Within r2SCAN meta-GGA, TaZnGaMg (space group I-4m2) is found to have a (ρλ)_ab of 13.47 10⁻¹⁶ Ω m² and a ρλ product along [001] of 8.310 10⁻¹⁶ Ω m².
Mg2YIr2 (space group I4/mmm) (lattice parameters set to Mg2YFe2 values) was studied in r2SCAN meta-GGA, where its lowest optical phonon frequency at Γ (imaginary shown as negative) equals 57.78 cm-1.
Within DFT (PBEsol), CsHO (space group Cmc21) (remark: without LO-TO splitting) is found to have a top zone-centre optical mode of 3293 cm-1.
InGaSTe (space group P-3m1) was studied in HSEsol, where its calculated energy band gap equals 0.47 eV.
Within rVV10, Ti3PtS4Se2Te2 (space group P1) (lattice parameters set to Sn3PtS4Se2Te2 values) (remark: doubtful: a control may not isolate what it is meant to, or may not be quite as described) is found to have a lowest optical phonon frequency at Γ (imaginary shown as negative) of 59.42 cm-1.
Within r2SCAN meta-GGA, ordered KSe0.5S0.5 (space group P63mc) (under biaxial strain of +4.5% in the (0001) plane) is found to have a static k value of 7.8.
ZnN6 (space group P21/c) (under biaxial strain of +1% in the (001) plane) was studied in r²SCAN+D3(BJ), where its lowest optical phonon frequency at Γ (imaginary shown as negative) equals 31.28 cm-1.
Within HSE12+SOC, Pd6CuAu2Zn3 (space group Cmmm) is found to have a DOS near EF (about ±0.4 eV) of 0.178 states/eV per atom.
Within r2SCAN meta-GGA, ordered AgBr0.2I0.8 (space group I4/mmm) is found to have a volume per atom of 27.9 Å³ per atom.
Within MACE-MPA-0 (machine-learned potential), Sr2Cu (space group Fm-3m) is found to have a bulk modulus B of 20 GPa.
ZnFe7N2 (space group I4/mmm) was studied in DFT (PBEsol) (remark: without LO-TO splitting), where its top zone-centre optical mode equals 731 cm-1.
Ge3As4 (space group Fd-3m) was studied in DFT (PBEsol) (remark: without LO-TO splitting), where its top zone-centre optical mode equals 221 cm-1.